tetragonal barium rhodium phosphide BaRh2P2 (I4/mmm, No. 139) | r2SCAN meta-GGA | cell volume per atom 19.8 A^3/atom
rhombohedral LuSF (R-3m, No. 166) | HSE06 hybrid DFT | calculated E_gap 3.55 eV
orthorhombic GaSbO4 (Cmmm, No. 65) | r2SCAN+rVV10 | cell volume per atom 10.7 A^3/atom
cubic yttrium rhodium antimonide YRh2Sb(110) slab (Fm-3m, No. 225) | r2SCAN meta-GGA | work function φ 3.31 eV